DFT results

At the B2GP-PLYP-D3(BJ)//ωB97X-D3(BJ) level, electron-attachment-induced dissociation of gaseous CF into F⁻ and a neutral carbon atom (remark: not checked against measurements) shows a thermochemical threshold energy at 0 K of 2.24 eV.
According to B2GP-PLYP-D3(BJ)//ωB97X-D3(BJ), the gas-phase dissociative electron attachment e⁻ + TiCl(OMe) → Ti(OMe) + Cl⁻ (remark: not checked against measurements; a ground state's spin is unsure) has a thermochemical threshold energy at 0 K of 1.87 eV.